compound	system	theory	remark	transition-state destabilisation relative to the clean surface, both energies referenced to the gas (positive = less stable) [eV]
surface reaction Ir(CH2CHCH2)3_ads → Ir(CH2CHCH2)2(CH2CCH2)_ads + H_ads on Ir(111) with 5.6 × 10¹⁴ cm⁻² of preadsorbed NH	slab area 1.61 × 10⁻¹⁴ cm² per cell	rev-vdW-DF2	this method missed its lab check on clean surfaces' barriers; the layer has a lower arrangement that the search missed; the search may have missed a lower arrangement of the layer; it binds differently on the clean surface	1.10
the reaction Rh(acac)(cod)* → Rh(CH3C(O)CHC(CH2)O)(cod)* + H* on Rh(211) precovered with 11.2 B per nm²	1.78 nm² cell, acac: acetylacetonate, cod: 1,5-cyclooctadiene	RPBE//rev-vdW-DF2	the surface itself rearranges; the clean surface was searched harder than the layer; it binds differently on the clean surface	0.33
the reaction Ru(C2H5)Cp(CO)2* → Ru(C2H5)Cp(CO)* + CO* on Ru(10-15) precovered with 8.9 NH per nm²	1.69 nm² cell	rev-vdW-DF2	this method missed its lab check on clean surfaces' barriers; it binds differently on the clean surface	2.04
elementary step Al(CH3)3* → Al(CH3)2* + CH3* on Mo(321) in the presence of 7.2 preadsorbed CH3 per nm²	slab area 1.11 × 10⁻¹⁴ cm² per cell	RPBE//rev-vdW-DF2	the saddle has no imaginary mode on a rigid slab; the layer rearranges into a higher form than its reference, and a lower one may exist; the search may have missed a lower arrangement of the layer; it binds differently on the clean surface; the clean surface's value is doubtful	3.36